Crystal  Symmetry  Functional  Mixing energy relative to Al4As3Sb and Al4As3P in the Pmm2 structure [meV atom⁻¹]
Al12As9SbP2  Pm  GFN1-xTB (tight binding)  -4.452